Calculated properties

scalar-relativistic r2SCAN gives a pair of neutral B atoms in vacuum (state: lowest found, ratio: interaction energy / unscreened nuclear repulsion energy) (remark: not checked against measurements) a screening function (0.25 Å apart) of 0.308, a screening function (0.3 Å apart) of 0.247, a screening function (0.35 Å apart) of 0.200, a screening function (0.4 Å apart) of 0.164, a screening function (0.45 Å apart) of 0.137 and a screening function (0.5 Å apart) of 0.116.
scalar-relativistic r2SCAN predicts that the niobium–lanthanum neutral-atom pair in isolation (state: lowest found, ratio: interaction energy / unscreened nuclear repulsion energy) (remark: not checked against measurements; r2SCAN's free La atom has a configuration that isn't the lowest in CCSD(T)) has a screening function (1.8 Å apart) of 0.000161, a screening function (2 Å apart) of -8.99e-05 and a screening function (2.2 Å apart) of -0.000179.
scalar-relativistic r2SCAN predicts that an isolated pair of neutral Fe and Y atoms (lowest electronic state found, the interaction energy over the bare nuclei's repulsion) (remark: not checked against measurements) has a screening function (1.2 Å apart) of 0.00272, a screening function (1.3 Å apart) of 0.00162, a screening function (1.4 Å apart) of 0.000889, a screening function (1.5 Å apart) of 0.000419, a screening function (1.6 Å apart) of 0.000139 and a screening function (1.8 Å apart) of -0.000160.
scalar-relativistic r2SCAN gives an isolated pair of neutral Rh and Hf atoms (lowest electronic state found, the interaction energy over the bare nuclei's repulsion) (remark: not checked against measurements) a screening function (0.35 Å apart) of 0.0806, a screening function (0.4 Å apart) of 0.0630, a screening function (0.45 Å apart) of 0.0493, a screening function (0.5 Å apart) of 0.0384, a screening function (0.6 Å apart) of 0.0244 and a screening function (0.7 Å apart) of 0.0161.
scalar-relativistic r2SCAN gives the nitrogen–yttrium neutral-atom pair in isolation (state: lowest found, ratio: interaction energy / unscreened nuclear repulsion energy) (remark: not checked against measurements) a screening function (0.45 Å apart) of 0.0907, a screening function (0.5 Å apart) of 0.0750, a screening function (0.6 Å apart) of 0.0524, a screening function (0.7 Å apart) of 0.0361, a screening function (0.8 Å apart) of 0.0241 and a screening function (0.9 Å apart) of 0.0155.
scalar-relativistic r2SCAN gives an isolated pair of neutral Hf and Pb atoms (lowest electronic state found, the interaction energy over the bare nuclei's repulsion) (remark: not checked against measurements) a screening function (1 Å apart) of 0.00396 and a screening function (1.1 Å apart) of 0.00279.
scalar-relativistic r2SCAN predicts that the neon–cobalt neutral-atom pair in isolation (state: lowest found, ratio: interaction energy / unscreened nuclear repulsion energy) (remark: not checked against measurements) has a screening function (0.45 Å apart) of 0.0845, a screening function (0.5 Å apart) of 0.0674 and a screening function (0.6 Å apart) of 0.0447.
scalar-relativistic r2SCAN predicts that a pair of neutral Te atoms in vacuum (state: lowest found, ratio: interaction energy / unscreened nuclear repulsion energy) (remark: not checked against measurements) has a screening function (2.4 Å apart) of -0.000178.
scalar-relativistic r2SCAN gives the antimony–cesium neutral-atom pair in isolation (state: lowest found, ratio: interaction energy / unscreened nuclear repulsion energy) (remark: not checked against measurements) a screening function (0.35 Å apart) of 0.0868, a screening function (0.4 Å apart) of 0.0696, a screening function (0.45 Å apart) of 0.0562, a screening function (0.5 Å apart) of 0.0461, a screening function (0.6 Å apart) of 0.0308 and a screening function (0.7 Å apart) of 0.0215.
scalar-relativistic r2SCAN gives the cobalt–lead neutral-atom pair in isolation (state: lowest found, ratio: interaction energy / unscreened nuclear repulsion energy) (remark: not checked against measurements; r2SCAN's free Co atom has a configuration that isn't the lowest in CCSD(T); lacks spin-orbit coupling, which matters here) a screening function (1 Å apart) of 0.00594, a screening function (1.1 Å apart) of 0.00419, a screening function (1.2 Å apart) of 0.00294, a screening function (1.3 Å apart) of 0.00204, a screening function (1.4 Å apart) of 0.00140 and a screening function (1.5 Å apart) of 0.000944.
scalar-relativistic r2SCAN predicts that the potassium–bromine neutral-atom pair in isolation (state: lowest found, ratio: interaction energy / unscreened nuclear repulsion energy) (remark: not checked against measurements) has a screening function (1.1 Å apart) of 0.00982, a screening function (1.2 Å apart) of 0.00729, a screening function (1.3 Å apart) of 0.00549, a screening function (1.4 Å apart) of 0.00419, a screening function (1.5 Å apart) of 0.00318 and a screening function (1.6 Å apart) of 0.00230.
scalar-relativistic r2SCAN gives the chlorine–yttrium neutral-atom pair in isolation (state: lowest found, ratio: interaction energy / unscreened nuclear repulsion energy) (remark: not checked against measurements) a screening function (0.5 Å apart) of 0.0654, a screening function (0.6 Å apart) of 0.0450, a screening function (0.7 Å apart) of 0.0328, a screening function (0.8 Å apart) of 0.0245, a screening function (0.9 Å apart) of 0.0182 and a screening function (1 Å apart) of 0.0132.
scalar-relativistic r2SCAN gives the calcium–gallium neutral-atom pair in isolation (state: lowest found, ratio: interaction energy / unscreened nuclear repulsion energy) (remark: not checked against measurements) a screening function (1.1 Å apart) of 0.00796, a screening function (1.2 Å apart) of 0.00580, a screening function (1.3 Å apart) of 0.00423, a screening function (1.4 Å apart) of 0.00312, a screening function (1.5 Å apart) of 0.00232 and a screening function (1.6 Å apart) of 0.00174.
scalar-relativistic r2SCAN gives the chlorine–platinum neutral-atom pair in isolation (state: lowest found, ratio: interaction energy / unscreened nuclear repulsion energy) (remark: not checked against measurements) a screening function (0.3 Å apart) of 0.121, a screening function (0.35 Å apart) of 0.0949, a screening function (0.4 Å apart) of 0.0751, a screening function (0.45 Å apart) of 0.0597, a screening function (0.5 Å apart) of 0.0479 and a screening function (0.6 Å apart) of 0.0320.
scalar-relativistic r2SCAN predicts that the ruthenium–silver neutral-atom pair in isolation (state: lowest found, ratio: interaction energy / unscreened nuclear repulsion energy) (remark: not checked against measurements) has a screening function (2.4 Å apart) of -0.000119.
scalar-relativistic r2SCAN predicts that the sulfur–tungsten neutral-atom pair in isolation (state: lowest found, ratio: interaction energy / unscreened nuclear repulsion energy) (remark: not checked against measurements) has a screening function (0.25 Å apart) of 0.160, a screening function (0.3 Å apart) of 0.122, a screening function (0.35 Å apart) of 0.0954, a screening function (0.4 Å apart) of 0.0756, a screening function (0.45 Å apart) of 0.0601 and a screening function (0.5 Å apart) of 0.0479.
scalar-relativistic r2SCAN gives an isolated pair of neutral B and O atoms (lowest electronic state found, the interaction energy over the bare nuclei's repulsion) (remark: not checked against measurements) a screening function (0.25 Å apart) of 0.273, a screening function (0.3 Å apart) of 0.220, a screening function (0.35 Å apart) of 0.182, a screening function (0.4 Å apart) of 0.154, a screening function (0.45 Å apart) of 0.131 and a screening function (0.5 Å apart) of 0.110.
scalar-relativistic r2SCAN predicts that the gallium–zirconium neutral-atom pair in isolation (state: lowest found, ratio: interaction energy / unscreened nuclear repulsion energy) (remark: not checked against measurements) has a screening function (0.7 Å apart) of 0.0231, a screening function (0.8 Å apart) of 0.0156 and a screening function (0.9 Å apart) of 0.0109.
scalar-relativistic r2SCAN gives the carbon–rhenium neutral-atom pair in isolation (state: lowest found, ratio: interaction energy / unscreened nuclear repulsion energy) (remark: not checked against measurements) a screening function (0.5 Å apart) of 0.0527, a screening function (0.6 Å apart) of 0.0350 and a screening function (0.7 Å apart) of 0.0232.
scalar-relativistic r2SCAN gives the sulfur–rhodium neutral-atom pair in isolation (state: lowest found, ratio: interaction energy / unscreened nuclear repulsion energy) (remark: not checked against measurements) a screening function (1.2 Å apart) of 0.00404, a screening function (1.3 Å apart) of 0.00252, a screening function (1.4 Å apart) of 0.00145, a screening function (1.5 Å apart) of 0.000680, a screening function (1.6 Å apart) of 0.000134 and a screening function (1.8 Å apart) of -0.000501.
scalar-relativistic r2SCAN predicts that an isolated pair of neutral Tc and Ag atoms (lowest electronic state found, the interaction energy over the bare nuclei's repulsion) (remark: not checked against measurements) has a screening function (0.8 Å apart) of 0.0155, a screening function (0.9 Å apart) of 0.0103 and a screening function (1 Å apart) of 0.00706.
scalar-relativistic r2SCAN gives the gallium–tungsten neutral-atom pair in isolation (state: lowest found, ratio: interaction energy / unscreened nuclear repulsion energy) (remark: not checked against measurements; lacks spin-orbit coupling, which matters here) a screening function (1.6 Å apart) of 0.000540, a screening function (1.8 Å apart) of 0.000210, a screening function (2 Å apart) of 2.14e-05, a screening function (2.2 Å apart) of -6.69e-05 and a screening function (2.4 Å apart) of -0.000124.
scalar-relativistic r2SCAN predicts that the potassium–arsenic neutral-atom pair in isolation (state: lowest found, ratio: interaction energy / unscreened nuclear repulsion energy) (remark: not checked against measurements) has a screening function (0.5 Å apart) of 0.0657, a screening function (0.6 Å apart) of 0.0433, a screening function (0.7 Å apart) of 0.0304, a screening function (0.8 Å apart) of 0.0225, a screening function (0.9 Å apart) of 0.0168 and a screening function (1 Å apart) of 0.0124.
scalar-relativistic r2SCAN gives the vanadium–gold neutral-atom pair in isolation (state: lowest found, ratio: interaction energy / unscreened nuclear repulsion energy) (remark: not checked against measurements) a screening function (0.7 Å apart) of 0.0195, a screening function (0.8 Å apart) of 0.0129 and a screening function (0.9 Å apart) of 0.00868.
scalar-relativistic r2SCAN gives an isolated pair of neutral La and Hf atoms (lowest electronic state found, the interaction energy over the bare nuclei's repulsion) (remark: not checked against measurements; r2SCAN's free La atom has a configuration that isn't the lowest in CCSD(T); lacks spin-orbit coupling, which matters here) a screening function (1.1 Å apart) of 0.00355, a screening function (1.2 Å apart) of 0.00250, a screening function (1.3 Å apart) of 0.00177, a screening function (1.4 Å apart) of 0.00123, a screening function (1.5 Å apart) of 0.000853 and a screening function (1.6 Å apart) of 0.000574.
scalar-relativistic r2SCAN gives the nitrogen–barium neutral-atom pair in isolation (state: lowest found, ratio: interaction energy / unscreened nuclear repulsion energy) (remark: not checked against measurements) a screening function (0.5 Å apart) of 0.0694, a screening function (0.6 Å apart) of 0.0475, a screening function (0.7 Å apart) of 0.0337, a screening function (0.8 Å apart) of 0.0242, a screening function (0.9 Å apart) of 0.0170 and a screening function (1 Å apart) of 0.0114.
scalar-relativistic r2SCAN predicts that the selenium–iodine neutral-atom pair in isolation (state: lowest found, ratio: interaction energy / unscreened nuclear repulsion energy) (remark: not checked against measurements) has a screening function (0.7 Å apart) of 0.0240, a screening function (0.8 Å apart) of 0.0167, a screening function (0.9 Å apart) of 0.0116, a screening function (1 Å apart) of 0.00830, a screening function (1.1 Å apart) of 0.00604 and a screening function (1.2 Å apart) of 0.00443.
scalar-relativistic r2SCAN gives the sodium–palladium neutral-atom pair in isolation (state: lowest found, ratio: interaction energy / unscreened nuclear repulsion energy) (remark: not checked against measurements) a screening function (0.2 Å apart) of 0.256, a screening function (0.25 Å apart) of 0.197, a screening function (0.3 Å apart) of 0.154, a screening function (0.35 Å apart) of 0.124, a screening function (0.4 Å apart) of 0.102 and a screening function (0.45 Å apart) of 0.0836.
scalar-relativistic r2SCAN gives an isolated pair of neutral Cd and Os atoms (lowest electronic state found, the interaction energy over the bare nuclei's repulsion) (remark: not checked against measurements) a screening function (0.9 Å apart) of 0.00752 and a screening function (1 Å apart) of 0.00520.
scalar-relativistic r2SCAN gives the lutetium–platinum neutral-atom pair in isolation (state: lowest found, ratio: interaction energy / unscreened nuclear repulsion energy) (remark: not checked against measurements) a screening function (0.45 Å apart) of 0.0414, a screening function (0.5 Å apart) of 0.0324, a screening function (0.6 Å apart) of 0.0196, a screening function (0.7 Å apart) of 0.0124, a screening function (0.8 Å apart) of 0.00802 and a screening function (0.9 Å apart) of 0.00524.
scalar-relativistic r2SCAN gives the zirconium–xenon neutral-atom pair in isolation (state: lowest found, ratio: interaction energy / unscreened nuclear repulsion energy) (remark: not checked against measurements) a screening function (0.35 Å apart) of 0.0943, a screening function (0.4 Å apart) of 0.0740, a screening function (0.45 Å apart) of 0.0597, a screening function (0.5 Å apart) of 0.0494, a screening function (0.6 Å apart) of 0.0343 and a screening function (0.7 Å apart) of 0.0235.
scalar-relativistic r2SCAN gives an isolated pair of neutral F and Kr atoms (lowest electronic state found, the interaction energy over the bare nuclei's repulsion) (remark: not checked against measurements) a screening function (0.15 Å apart) of 0.345, a screening function (0.2 Å apart) of 0.268, a screening function (0.25 Å apart) of 0.214, a screening function (0.3 Å apart) of 0.169, a screening function (0.35 Å apart) of 0.135 and a screening function (0.4 Å apart) of 0.108.